RPBE//rev-vdW-DF2 predicts that the reaction Ru(CH2CHCHCH2)(PhEt)* → Ru(CH2CHCCH2)(PhEt)* + H* on Ru(10-15) precovered with 11.8 H per nm² (1.69 nm² cell, PhEt: ethylbenzene) (remark: it binds differently on the clean surface) has an energy of the transition state less that on the clean surface, both relative to the gas of 1.90 eV.

rev-vdW-DF2 gives the step MoO2F2* + Zn* → MoO2F* + ZnF* on Mo(110) with a preadsorbed Zn coverage of 14.3 nm⁻² (1.12 nm² cell) (remark: this method missed its lab check on clean surfaces' barriers; the clean surface's value is doubtful; the barrier may be too low, as DFT didn't follow the whole path; only an estimate, as no saddle converged) an energy of the transition state less that on the clean surface, both relative to the gas of 3.15 eV.

RPBE//rev-vdW-DF2 predicts that the reaction Ir(hfac)(CO)2* → Ir(hfac)(CO)* + CO* on Ir(211) precovered with 7.7 O per nm² (1.82 nm² cell, hfac: hexafluoroacetylacetonate) (remark: the barrier may be far too high, as the path may not begin at the reactant's lowest pose; it binds differently on the clean surface) has an energy of the transition state less that on the clean surface, both relative to the gas of 3.76 eV.

RPBE//rev-vdW-DF2 predicts that the step Rh(CH2CHCH2)(CO)2* + O* → Rh(CH2CHCH2)(CO)* + CO2* on Rh(111) with a preadsorbed O coverage of 7.9 nm⁻² (1.01 nm² cell) (remark: the layer rearranges into a higher form than its reference, and a lower one may exist; the search may have missed a lower arrangement of the layer; the clean surface's value is doubtful) has an energy of the transition state less that on the clean surface, both relative to the gas of 2.37 eV.

RPBE//rev-vdW-DF2 gives the NbSi2(10-12) surface reaction N(CH3)2* → CH3NCH2* + H* (Si-terminated slab, 13.7 at./nm² of preadsorbed Si) (1.53 nm² cell) (remark: the layer has a lower arrangement that the search missed; the surface itself rearranges) an energy of the transition state less that on the clean surface, both relative to the gas of -0.20 eV.

rev-vdW-DF2 gives the reaction WO2Cl2* + Si* → WO2Cl* + SiCl* on Si-terminated tetragonal WSi2(112) precovered with 12.9 O per nm² (1.24 nm² cell) (remark: this method missed its lab check on clean surfaces' barriers; the barrier may be far too high, as the path may not begin at the reactant's lowest pose; the surface itself rearranges; the layer rearranges into a higher form than its reference, and a lower one may exist; may include a further rebuilding of the surface; only an estimate, as no saddle converged; it binds differently on the clean surface) an energy of the transition state less that on the clean surface, both relative to the gas of 5.64 eV.

RPBE//rev-vdW-DF2 predicts that the reaction Si2Cl6* → SiCl2SiCl3* + Cl* on Si-terminated TaSi2(10-12) precovered with 5.2 I per nm² (1.53 nm² cell) (remark: the saddle has no imaginary mode on a rigid slab; it binds differently on the clean surface) has an energy of the transition state less that on the clean surface, both relative to the gas of 1.62 eV.

optB88-vdW//rev-vdW-DF2 predicts that the reaction SiH3CH3* → CH3* + SiH3* on Si-terminated tetragonal MoSi2(112) precovered with 1.8 C6H6 per nm² (1.65 nm² cell) (remark: the same calculation in rev-vdW-DF2 missed its lab check on clean surfaces' barriers; the clean surface was searched harder than the layer; the clean surface's cell may differ in width) has an energy of the transition state less that on the clean surface, both relative to the gas of 0.25 eV.